When tetragonal Ru₂Ti₃(101) surface [P4/mmm, #123] (film thickness 9.0 Å) is calculated with r2SCAN+rVV10, the surface formation energy is 3.12 J/m².